{"formula": "Ti4CN3", "sg": "R-3m, no. 166", "case": "neutral V_{Ti} defect (next to 3 C and 3 N), 32-atom cell, from the pure elements", "xc": "optB88-vdW", "remark": "doubtful: it includes the strain energy of another functional's geometry", "formation energy [eV]": 5.4}
{"formula": "ordered Mo0.75W0.25S2", "sg": "Imm2, no. 44", "case": "neutral Mo_{i} defect, 24-atom cell, from the pure elements", "xc": "PET-OMAD-S+D3(BJ) (machine-learned potential)", "remark": "doubtful: the cells may differ in a second way, such as a distortion that only some of them made, so their differences needn't come from the stated change", "formation energy [eV]": 1.3}
{"formula": "Co3Ti3Ge2Si", "sg": "P3, no. 143", "case": "neutral C_{i} defect, 27-atom cell, from the pure elements", "xc": "LDA", "remark": "doubtful: it includes the strain energy of another functional's geometry", "formation energy [eV]": 0.6}
{"formula": "Ti-Ta-Nb-Al compound TiTa2NbAl12", "sg": "Pmmm, no. 47", "case": "neutral Nb_{Al} defect (site 1 of 6), 32-atom cell, from the pure elements", "xc": "AM05", "remark": "doubtful: it includes the strain energy of another functional's geometry", "formation energy [eV]": 0.7}
{"formula": "Nb2CrB2", "sg": "P4/mbm", "case": "neutral Cr vacancy, 30-atom cell, from the pure elements", "xc": "r²SCAN", "remark": "doubtful: it includes the strain energy of another functional's geometry", "formation energy [eV]": 2.1}
{"formula": "gallium niobium carbide GaNbC2", "sg": "P63mc, no. 186", "case": "neutral V_{C} defect (next to 3 Ga and 1 Nb), 32-atom cell, from the pure elements", "xc": "SevenNet-l3i5 (machine-learned potential)", "formation energy [eV]": -1.5}
{"formula": "indium gallium arsenide InGa5As6", "sg": "P31m, no. 157", "case": "neutral In_{Ga} defect (site 2 of 2), 36-atom cell, from the pure elements", "xc": "PW91", "remark": "doubtful: it includes the strain energy of another functional's geometry", "formation energy [eV]": 0.7}
{"formula": "ReMo3S4Te4", "sg": "Pm, no. 6", "case": "neutral V_{Te} defect (site 2 of 4), 24-atom cell, from the pure elements", "xc": "PET-OMAD-S (machine-learned potential)", "remark": "doubtful: it includes the strain energy of another functional's geometry", "formation energy [eV]": 1.5}
{"formula": "InGaAl2N4", "sg": "P-42m", "case": "neutral In vacancy, 32-atom cell, from the pure elements", "xc": "PBE", "formation energy [eV]": 5.4}
{"formula": "palladium tantalum niobium sulfide PdTaNbS6", "sg": "Cm, no. 8", "case": "neutral V_{S} defect (site 2 of 6), 27-atom cell, from the pure elements", "xc": "PBE+D3(BJ)", "formation energy [eV]": 2.7}
{"formula": "ordered Cd0.25Mg0.75S0.75Te0.25", "sg": "P3m1, no. 156", "case": "neutral V_{S} defect (next to 3 Cd and 1 Mg), 32-atom cell, from the pure elements", "xc": "PET-MAD-S 1.6 (machine-learned potential)", "formation energy [eV]": 3.7}
{"formula": "NZP-type Ti4CaP6O24", "case": "neutral V_{Ti} defect (site 1 of 2), 35-atom cell, from the pure elements", "xc": "PET-OMat-S (machine-learned potential)", "formation energy [eV]": 16.5}
{"formula": "In4PAs2Sb", "sg": "P3m1", "case": "neutral In vacancy (next to 3 As and 1 Sb), 32-atom cell, from the pure elements", "xc": "PBE", "remark": "doubtful: it includes the strain energy of another functional's geometry", "formation energy [eV]": 2.2}
{"formula": "yttrium aluminum nitride Y2AlN3", "sg": "R3, no. 146", "case": "neutral V_{Al} defect (site 2 of 2), 24-atom cell, from the pure elements", "xc": "PBEsol", "formation energy [eV]": 7.6}
{"formula": "KH2N", "sg": "P21/m, no. 11", "case": "neutral N_{i} defect, 32-atom cell, from the pure elements", "xc": "PBEsol", "remark": "doubtful: it includes the strain energy of another functional's geometry", "formation energy [eV]": 1.1}
{"formula": "lithium cobalt arsenide LiCoAs", "sg": "P4/nmm, no. 129", "case": "neutral V_{Co} defect, 24-atom cell, from the pure elements", "xc": "PW91", "remark": "doubtful: it includes the strain energy of another functional's geometry", "formation energy [eV]": 0.7}
{"formula": "cubic Laves phase Rh2Sr", "case": "neutral V_{Sr} defect, 24-atom cell, Sr-rich", "xc": "r²SCAN", "remark": "doubtful", "formation energy [eV]": 2.9}
{"formula": "InBPAs", "sg": "P3m1", "case": "neutral As-on-P antisite, 36-atom cell, from the pure elements", "xc": "revTPSS", "remark": "doubtful: it includes the strain energy of another functional's geometry", "formation energy [eV]": 0.5}
{"formula": "ordered In0.5Ga0.5Te", "sg": "R-3m, no. 166", "case": "neutral V_{In} defect, 28-atom cell, from the pure elements", "xc": "MS2", "remark": "doubtful: it includes the strain energy of another functional's geometry", "formation energy [eV]": 0.6}
{"formula": "ordered Sn0.5Ge0.25Si0.25O2", "sg": "P2, no. 3", "case": "neutral V_{Sn} defect (site 1 of 2), 48-atom cell, from the pure elements", "xc": "r2SCAN+D3(BJ)-ATM", "formation energy [eV]": 12.1}
{"formula": "ordered In0.5Al0.5N", "sg": "I-42d, no. 122", "case": "neutral V_{N} defect, 32-atom cell, from the pure elements", "xc": "LDA", "remark": "doubtful: it includes the strain energy of another functional's geometry", "formation energy [eV]": 3.6}
{"formula": "ZrTiNbN3", "sg": "Imm2", "case": "neutral Ti-on-Zr antisite, 30-atom cell, from the pure elements", "xc": "PBEsol", "formation energy [eV]": 0.0}
{"formula": "Sn2Pb3S4Se", "sg": "Cm, no. 8", "case": "neutral Sn_{Pb} defect (site 3 of 3), 30-atom cell, from the pure elements", "xc": "PBE", "formation energy [eV]": 0.3}
{"formula": "FeAl2O4", "sg": "Fd-3m", "case": "neutral Al vacancy, 28-atom cell, from the pure elements", "xc": "PBEsol", "remark": "doubtful", "formation energy [eV]": 4.3}